Computed values

## CH4 adsorbed on bare cubic TaN(100), distorted, coverage 0.65 per nm², intact
r²SCAN+rVV10 results
remark: the thin slab distorts; the surface is metastable, as it has a lower form
shortest bond from adsorbate H to surface Ta: 2.58 Å
largest change in C-H bond length on adsorption: 0.007 Å

## MFM capacitor of tetragonal (P4mm) PbTiO3 (001) with its VN(001) top and bottom electrodes shorted, 17 cation planes thick, ending in TiO2, rock-salt VN strained to fit the film, abrupt single-domain model, at the interface that the polarization points toward
r²SCAN+rVV10 results
remark: not checked against measurements; the electrode is strained by up to 5.3%
distance from the film's outermost cations to the electrode's first plane: 1.97 Å
buckling of the electrode's first plane: 0.23 Å
Bader charge of the nearer half of the electrode: -0.14 e/nm²
mean Bader charge of the film's outermost O: -1.27 e
greatest height of the film's O beyond its outermost cations: -0.13 Å

## NH2-functionalized α-cristobalite SiO2(101) (4.9 groups nm⁻²), reaction N-H* + HfCl4 → N-HfCl3* + HCl, 1.63 nm² surface unit cell
r²SCAN+rVV10 results
remark: the slab has a lower form; the surface is metastable, as it has a lower form
Bader charge of the reacting H atom at the transition state: 0.43 e
Bader charge of the reacting Hf atom at the transition state: 2.52 e
Bader charge of the reacting Cl atom at the transition state: -0.60 e

## the reaction BHF* → BF* + H* on Mo(321)
harmonic transition-state theory on optB88-vdW//rev-vdW-DF2 results
remark: the same calculation in rev-vdW-DF2 missed its lab check on barriers
log10 of the forward rate constant in s⁻¹ (200 °C): 11.9
log10 of the forward rate constant in s⁻¹ (300 °C): 12.1
log10 of the forward rate constant in s⁻¹ (400 °C): 12.2
log10 of the backward rate constant in s⁻¹ (300 °C, per site at unit coverages): 7.9

## amorphous In-Ga-Zn oxide (In:Ga:Zn = 1:3:2), O atom (bonded to 1 Ga and 2 Zn; 2.00 Å from the defect) at interstitial H (charge +1; as a hydroxyl; nearest metals Ga at 2.5 Å, In at 2.6 Å, Zn at 2.7 Å, Ga at 2.9 Å and Ga at 3.3 Å)
r²SCAN results
remark: such values missed their lab check; a learned potential made the glass
quadrupole coupling C_Q of ¹⁷O: 3.27 MHz
field-gradient asymmetry η: 0.69

## cubic yttria, Pd on the Y site, 8a site, CN = 6 (O), d_avg = 2.28 Å
HSE results
distance from the Pd atom to its nearest neighbour, O (charge +1): 2.07 Å
displacement of the Pd atom from the lattice site (charge +1): 0.00 Å
distance from the Pd atom to its nearest neighbour, O (charge 0): 2.11 Å
displacement of the Pd atom from the lattice site (charge 0): 0.00 Å
distance from the Pd atom to its nearest neighbour, O (charge -2): 2.39 Å
displacement of the Pd atom from the lattice site (charge -2): 0.00 Å

## gaseous MoF2Cl3⁺, singlet, cation of: trichlorodifluoromolybdenum
ωB97X-D3(BJ) results
Mo-F distance (center to ligand): 1.809 Å
Mo-Cl distance (center to ligand): 2.157 Å
Cl-Mo-Cl angle: 120 degrees
Cl-Mo-F angle: 90 degrees
F-Mo-F angle: 180 degrees

## a 3-atom Fe cluster on Si(111), with one H on each top Si atom, lowest form found, including any reaction with the surface
r²SCAN+rVV10 results
remark: it reacts with the surface, and a lower structure may well be missing
shortest Fe-Fe distance within the cluster: 2.21 Å
shortest distance to a surface H atom: 1.70 Å
net Hirshfeld spin moment on the cluster: 9.2 μB
adhesion energy against the free cluster frozen in this shape (positive if bound): 5.07 eV

## O vacancy near the interface of SiO2 on a Si0.75Ge0.25(001) layer strained to the Si lattice, 2.0 Å into the amorphous SiO2 from interface 1, total charge 0, reaction: Si-Si + H2 → Si-H + H-Si
HSE results
remark: one path at one site in one model; may include a change elsewhere in the stack; not checked against measurements
energy of the transition state relative to the neutral site alone and H2 in the gas: 2.12 eV
energy of the final state relative to the neutral site alone and H2 in the gas: -0.36 eV

## TiO2:Ge (rutile, 7 Ge_Ti in 8 f.u.), one quasi-random cell, stress-free, space group Immm, the ideal rutile cell's axes a ≤ b
GGA-PBEsol results
remark: not checked against measurements
lattice constant a: 4.449 Å
lattice constant b: 4.449 Å
lattice constant c: 2.894 Å
volume per formula unit: 28.65 Å³
largest deviation of a cell angle from 90°: 0.2 degrees

## gas-phase reaction CHCCHO → CHCCO + H
CCSD(T)//PBE0-D3(BJ) results
reaction enthalpy at 298 K: 378.0 kJ/mol

## OH⁻-induced splitting of the Si–N bond of the water-solvated silicon nitride cluster Si(NH2)2(OH)-NHSiH3, explicit solvation by 3 further H2O, 1 mol dm⁻³ etchant, by an associative mechanism
ωB97M-V/SMD//B3LYP-D4 results
remark: this method missed its lab check; the change with temperature is unreliable; ωB97M-V's Si-N barriers are far below those from measured etch rates
Gibbs energy barrier at 80 °C (largest rise from the reactants or any minimum reached first): 68.4 kJ/mol
log10 of the Eyring rate per bond in s⁻¹ (80 °C, 1 mol/L of etchant): 2.8

## hydroxyl-covered (0001) face of alpha-Al2O3 with 15.3 bridged OH groups/nm², band of the C-C stretch of CH bonded to two C and Hf (mixed with the bend of CH bonded to two C and Hf; the 2nd highest in wavenumber of 4 such; 2 modes per cell) at the reacting site after the step O-H* + Hf(MeCp)2Me(OMe) → O-Hf(MeCp)2(OMe)* + CH4, 1.4 nm² supercell
r²SCAN+rVV10 results
remark: such values missed their lab check in r2SCAN+rVV10; the product may have lower forms
harmonic wavenumber of the band's lowest mode: 1391 cm-1
harmonic wavenumber of the band's highest mode: 1418 cm-1

## single Sn adatom on monolayer MoS2
r²SCAN+rVV10 results
remark: functionals disagree on its spin
distance to the nearest S atom (at its lowest site): 2.52 Å
height above the clean surface's outermost atom (at its lowest site): 2.51 Å
Bader charge (at its lowest site): 0.36 e
magnitude of its Hirshfeld spin moment (at its lowest site): 1.28 μB

## one Cd atom dissolved in the fluorosilicate dielectric (SiOF) with 7% F, in charge state +2, E_F = (E_VBM + E_CBM)/2, averaged over the most favourable site per cell
r²SCAN+rVV10 on r²SCAN geometries results
remark: not checked against measurements; the glass is a bond-switching model
solution energy (against bulk Cd): 2.91 eV
solution energy (against a free Cd atom): 1.58 eV

## Sn substituting for Ni at the Σ3 (112)[1-10] symmetric tilt grain boundary in NiAl with the CsCl structure, one solute per 0.80 nm² of GB, occupying the most loosely packed Ni site
r²SCAN results
remark: not checked against measurements
segregation energy from a substitutional site in bulk NiAl (negative if bound): -0.51 eV

## the aqueous reaction NH3 + Ta(O)(OH)2(OTa(O)(OH)2) → Ta(O)(OH)2(NH2) + Ta(O)(OH)3, undissociated molecules at 1 mol/L in pure water, no explicit solvent
LC-ωPBE-D3(BJ)/SMD//B3LYP-D4 results
remark: checked against only a few measurements
Gibbs energy of reaction at 25 °C: 62.2 kJ/mol

## a free-standing (100) film of 6 cation layers cut from non-polar orthorhombic (Pbcn) ZrO2, indexed on a 5.0 × 5.6 × 5.2 Å cell, bare
HSE06 on r²SCAN+rVV10 geometries results
remark: not checked against measurements; the Pbcn crystal isn't quite a minimum; it may have no barrier to the lower form; only metastable; the k-mesh can miss a band edge
ionisation energy (face with the higher vacuum level): 7.76 eV
ionisation energy (face with the lower vacuum level): 7.75 eV
electron affinity (face with the higher vacuum level): 3.10 eV
electron affinity (face with the lower vacuum level): 3.09 eV
computed band gap (counting any surface states): 4.66 eV

## 4H-SiC(0001), with one OH on each top Si atom, reaction O-H* + MoO2Cl2 → O-MoO2Cl* + HCl (first ligand exchange), surface cell area 0.98 nm²
r²SCAN+rVV10 results
remark: this method missed its lab check on barriers; a higher saddle may lie on the way; on the hexagonally stacked one of this polytype's two terraces
activation barrier (from the adsorbed state): 0.70 eV
transition-state energy (relative to the separated reactants): 0.25 eV
reverse barrier (from the adsorbed products): 0.91 eV
overall barrier (largest rise from any state to a later one, desorption included): 0.70 eV

## gas-phase reaction As(OtBu)3 → As(OH)(OtBu)2 + Me2C=CH2
transition-state theory on CCSD(T)//PBE0-D3(BJ) results
remark: not checked against measurements
log10 of the high-pressure rate constant in s⁻¹ (200 °C): -11.0
log10 of the high-pressure rate constant in s⁻¹ (300 °C): -6.6
log10 of the high-pressure rate constant in s⁻¹ (400 °C): -3.5

## bare Rh(111) slab, surface Rh atom (bonded to 9 Rh, and to Cl and Zr of the adsorbate; 0.1 Å above the adsorbate-free surface's top heavy atom; one of 3 alike) beside intact adsorbed ZrCl4, adsorbed at an areal density of 1.01/nm²
PBEsol ΔSCF on r²SCAN+rVV10 geometries results
remark: its lab check passed, but had no case like this
core-level Rh 3d5/2 binding energy (from the Fermi level, calibrated to one measured line): 306.92 eV
core-level Rh 3d5/2 binding-energy shift (relative to the substrate's own line): -0.30 eV

## wurtzite ZnO (space group P63mc), Pd on Zn's site, net spin 2 μB at charge 0 and 1 μB at charge -1
r²SCAN + one-dimensional multiphonon theory with HSE06 coupling results
remark: one charge would lose its carrier to a band; from an extrapolated curve; other routes probably dominate; such values missed their lab check badly, and real capture can be far faster
direct multiphonon capture cross-section at 300 K (hole capture at charge -1): 6.1e-18 cm²

## SiO2 on Si(110), Si dangling bond (backed by three Si, a centre of the Pb family) near the interface, 0.9 Å into the Si from interface 1, total charge 0, reaction: Si• + HCl → Si-Cl + H
r²SCAN results
remark: one path at one site in one model; the released atom ends up bonded, not free; only H's modes are counted; not checked against measurements
zero-point correction to the forward barrier (with hydrogen): -0.146 eV
zero-point correction to the forward barrier (with deuterium): -0.103 eV
zero-point correction to the reverse barrier (with hydrogen): -0.145 eV
zero-point correction to the reverse barrier (with deuterium): -0.103 eV
zero-point correction to the reaction energy (with hydrogen): -0.001 eV
zero-point correction to the reaction energy (with deuterium): -0.001 eV

## beta-silicon nitride, Cr on the Si site, charge -2, spin 2, about Cs symmetry, nucleus: Si with 4 N at 1.64 to 1.76 Å, 2.93 Å from the atom with the most spin, mean of 2 alike
HSE results
remark: the isotropic part lacks core polarization
principal ²⁹Si hyperfine value (smallest in size): -5.21 MHz
principal ²⁹Si hyperfine value (middle in size): -6.08 MHz
principal ²⁹Si hyperfine value (largest in size): -7.13 MHz